Computed values

compound	symmetry	functional	shear modulus G [GPa]	tensile modulus [GPa]	Poisson's coefficient ν	crystallographic density D_x [g/cc]	hydrostatic bulk modulus [GPa]	elastic anisotropy (universal index)	lab value
BeSO₄	#82	DFT-r2SCAN	36.9	82.8	0.12	2.50	33.3	0.80	density 2.443 g/cm³ (tetragonal)
Ca2Rh3P2	C2/m	DFT-r2SCAN	40.1	104	0.29	6.12	82.6	0.42	-
Y4BiS2	Cmcm	r²SCAN+rVV10	40.4	104	0.29	5.97	80.5	0.62	-
Mg₃Ta₂Al₁₈	#227	DFT-r2SCAN	62.5	153	0.23	3.83	93.7	0.09	-
La₂PdAg₂	#38	DFT-r2SCAN	16.1	44.5	0.38	7.88	62.2	1.2	-
Sr2ScGaS5	Cmc21	DFT-r2SCAN	29.8	75.0	0.26	3.62	51.0	0.68	-
Y4PtPTe2	P2/m	r²SCAN+rVV10	37.2	95.2	0.28	6.59	72.2	0.89	-
Ba₄RhCu	#10	r²SCAN+rVV10	5.8	15.1	0.30	4.56	11.5	1.0	-
Y₃Mg₃PtCuZn	#174	DFT-r2SCAN	27.1	71.6	0.32	5.62	66.1	1.1	-
AgScSe₂	#160	DFT-r2SCAN	18.4	50.2	0.37	5.42	61.7	2.2	AgScSe2 (orthorhombic, AgErSe2 type, P212121): density 5.33 g/cm³ (X-ray density)
Y₃Ru₂Pt	#123	DFT-r2SCAN	51.6	136	0.31	9.19	121	0.24	-
HfZr₁₂Zn₃	#123	DFT-r2SCAN	45.5	118	0.29	7.19	95.4	0.48	-